gaseous CoCp2, name: bis(cyclopentadienyl)cobalt / binary-encounter-Bethe (BEB) theory on Hartree-Fock orbitals with an ωB97M-V threshold (remark: not checked against measurements; its ionization threshold is unsure; Hartree-Fock's electronic state may differ from DFT's; a ground state's spin is unsure) / k_iz (Maxwellian, T_e = 2 eV) 1.5e-15 m³/s / k_iz (Maxwellian, T_e = 3 eV) 7.7e-15 m³/s / k_iz (Maxwellian, T_e = 5 eV) 3.8e-14 m³/s / k_iz (Maxwellian, T_e = 10 eV) 1.7e-13 m³/s
amorphous Ta2N with one added Mo atom, relaxed from the largest voids, site-averaged / r2SCAN (remark: not checked against measurements; a learned potential made the glass) / incorporation energy with respect to bulk Mo 0.58 eV
Ta in Im-3m, free-standing 0.23 nm thick (110) film, 1 atomic layer / RPBE on rescaled r2SCAN geometries (remark: this method missed its lab check on elements' work functions) / workfunction ϕ 4.63 eV
potassium metal in Cmcm, structure optimized with r2SCAN, axes chosen so that c > b > a / PBEsol + Boltzmann transport with a constant relaxation time (remark: the same calculation in r2SCAN missed its lab check on Hall coefficients for a constant mean free path; in the main functional it relaxed into a higher symmetry) / ordinary low-field Hall coefficient R_H for B ∥ a at 295 K (negative for electrons) -4.87 ×10⁻¹⁰ m³/C / initial slope dρ_H/dB of the ordinary Hall resistivity for B ∥ b at 295 K (negative if electron-like) -4.86 ×10⁻¹⁰ m³/C / ordinary part of the weak-field Hall coefficient at 295 K for H//c (R_H < 0 if electron-like) -4.79 ×10⁻¹⁰ m³/C / orientationally averaged weak-field ordinary Hall coefficient at 295 K -4.84 ×10⁻¹⁰ m³/C